Calculations on the (0001) surface of CoPt2Al4 (R-3m) (6.8 Å film) with HSEsol+SOC yield a calculated band gap of 0.00 eV. With HSE06 hybrid DFT, we obtain for the (100) surface of V₄W₅ intermetallic (I4/mmm, tetragonal) (9.2 Å thick layer) a calculated band gap of 0.00 eV. Calculations on the (001) surface of TaNb₂Mo₂Si₁₀ (tantalum niobium molybdenum silicide) (Fmmm, orthorhombic) (11.4 Å thick layer) with r²SCAN+D3(BJ) yield a calculated band gap of 0.00 eV. Calculations on the (100) surface of FeIr₂Rh intermetallic (I4/mmm, tetragonal) (5.7 Å thick layer) with HSE03 yield a calculated band gap of 0.00 eV.